Computed values

Crystal  Symmetry  measured  Functional  Result
K4TeSe  P4/mmm, no. 123  -  r2SCAN+rVV10, quasi-harmonic to first order  r2SCAN-calculated average linear thermal expansivity at T = 300 K 25.2 ×10⁻⁶ K⁻¹; mode-averaged Grüneisen parameter at 300 K calculated with the r²SCAN functional 1.24; thermal pressure coefficient αK_T at 300 K calculated with r²SCAN 1.23 MPa/K
NbMnCo2  Fm-3m  -  r2SCAN, quasi-harmonic to first order  r2SCAN-calculated average linear thermal expansivity at T = 300 K 7.7 ×10⁻⁶ K⁻¹; r2SCAN average linear TEC in the range 300–1000 K 8.1 ×10⁻⁶ K⁻¹; mode-averaged Grüneisen parameter at 300 K calculated with the r²SCAN functional 1.46; thermal pressure coefficient αK_T at 300 K calculated with r²SCAN 4.25 MPa/K
Sn2Ru8Fe2Ti5Si3  C2/m, no. 12  -  r2SCAN+rVV10, quasi-harmonic to first order  r2SCAN-calculated average linear thermal expansivity at T = 300 K 6.7 ×10⁻⁶ K⁻¹; r2SCAN average linear TEC in the range 300–1000 K 7.2 ×10⁻⁶ K⁻¹; mode-averaged Grüneisen parameter at 300 K calculated with the r²SCAN functional 1.79; thermal pressure coefficient αK_T at 300 K calculated with r²SCAN 4.88 MPa/K
Al2RhLi  Cmcm, no. 63  -  r2SCAN, quasi-harmonic to first order  r2SCAN-calculated average linear thermal expansivity at T = 300 K 12.7 ×10⁻⁶ K⁻¹; r2SCAN average linear TEC in the range 300–1000 K 14.2 ×10⁻⁶ K⁻¹; mode-averaged Grüneisen parameter at 300 K calculated with the r²SCAN functional 1.66; thermal pressure coefficient αK_T at 300 K calculated with r²SCAN 4.33 MPa/K
NbLi3O4  I-42m, no. 121  -  r2SCAN, quasi-harmonic to first order  r2SCAN-calculated average linear thermal expansivity at T = 300 K 15.0 ×10⁻⁶ K⁻¹; r2SCAN average linear TEC in the range 300–1000 K 18.5 ×10⁻⁶ K⁻¹; mode-averaged Grüneisen parameter at 300 K calculated with the r²SCAN functional 1.05; thermal pressure coefficient αK_T at 300 K calculated with r²SCAN 2.75 MPa/K
AuTaTiN  P-3m1, no. 164  -  r2SCAN, quasi-harmonic to first order  r2SCAN-calculated average linear thermal expansivity at T = 300 K 9.1 ×10⁻⁶ K⁻¹; r2SCAN average linear TEC in the range 300–1000 K 10.0 ×10⁻⁶ K⁻¹; mode-averaged Grüneisen parameter at 300 K calculated with the r²SCAN functional 2.13; thermal pressure coefficient αK_T at 300 K calculated with r²SCAN 5.49 MPa/K; linear thermal expansion coefficient along the a axis at 300 K (r2SCAN) 9.2 ×10⁻⁶ K⁻¹; αb (300 K, r2SCAN) 9.2 ×10⁻⁶ K⁻¹
rocksalt SrO  Fm-3m, no. 225  linear thermal expansion coefficient 14 10⁻⁶/K (ceramic), Grüneisen parameter 1.68 (rock-salt, thermodynamic, from thermal expansion, compressibility and specific heat)  r2SCAN, quasi-harmonic to first order  r2SCAN-calculated average linear thermal expansivity at T = 300 K 12.4 ×10⁻⁶ K⁻¹; r2SCAN average linear TEC in the range 300–1000 K 13.3 ×10⁻⁶ K⁻¹; mode-averaged Grüneisen parameter at 300 K calculated with the r²SCAN functional 1.58; thermal pressure coefficient αK_T at 300 K calculated with r²SCAN 3.40 MPa/K
α-Co2Si  -  linear thermal expansion coefficient 9.4 10⁻⁶/K  r2SCAN, quasi-harmonic to first order  r2SCAN-calculated average linear thermal expansivity at T = 300 K 10.3 ×10⁻⁶ K⁻¹; r2SCAN average linear TEC in the range 300–1000 K 11.3 ×10⁻⁶ K⁻¹; mode-averaged Grüneisen parameter at 300 K calculated with the r²SCAN functional 1.96; thermal pressure coefficient αK_T at 300 K calculated with r²SCAN 6.89 MPa/K